First-principles data

According to PET-OMAD-S (machine-learned potential), Sn2PbSi5 (space group Cmm2, orthorhombic) has a bulk elastic modulus of 61 GPa. At the DFT-PBEsol level, Hf2ZrRh (space group P4/mmm, tetragonal) (remark: doubtful) shows a mean Fermi speed of 3.135 10⁵ m/s. At the DFT-PBEsol level, CaCo2SiGe (space group I4mm) shows a ρλ figure of merit for basal-plane transport of 18.27 10⁻¹⁶ Ω m², a c-axis resistivity–mean free path product of 12.88 10⁻¹⁶ Ω m², a Voigt-Reuss-Hill Poisson ratio ν_VRH of 0.228, an aggregate compressional wave velocity VP of 6.193 km s⁻¹, a speed of sound (shear waves, polycrystal) of 3.677 km s⁻¹ and a Debye temperature from elastic constants of 491.0 K. At the DFT-PBEsol level, Au2AsPO8 (space group C2, monoclinic) shows an aggregate compressional wave velocity VP of 2.865 km s⁻¹, a speed of sound (shear waves, polycrystal) of 1.601 km s⁻¹ and a Debye temperature from elastic constants of 214.8 K. At the DFT-PBEsol level, Co2SbAsO2 (space group P21) shows a calculated band-gap energy of 0.45 eV. At the hybrid DFT (HSE06) level, NdTeSe2O (space group P4/nmm, tetragonal) shows a calculated band-gap energy of 0.00 eV. At the hybrid DFT (HSE06) level, Ag2TlBiCl6 (space group R3, rhombohedral) ((0001) in-plane biaxial strain of +3%, no out-of-plane cell relaxation) shows a calculated band-gap energy of 4.16 eV. At the r²SCAN+D3(BJ) level, ScPd2ZnGa2 (space group P-3m1, trigonal) (constrained to the ScPd2AgGa2 lattice) shows a mean density of states in a window of roughly ±0.2 eV centred on EF of 0.486 states/eV per atom. At the DFT (r2SCAN) level, CdSc2SeTe3 (space group P1) shows a heat of formation of -1.08 eV atom⁻¹. At the DFT (LDA) level, RbPbSbBr4Cl2 (space group C2, monoclinic) (remark: doubtful: it relaxed to a cell whose proportions differ from the given one's by over 8%) shows a heat of formation of -1.29 eV atom⁻¹. At the DFT-PBEsol level, ordered Zn0.5Mg0.5S (space group P4/mmm, tetragonal) shows a cell volume per atom of 16.6 Å^3/atom. According to r²SCAN+SOC, Mo4PdSi5 (space group P4/mmm, tetragonal) has a mean density of states in a window of roughly ±0.2 eV centred on EF of 0.760 states/eV per atom.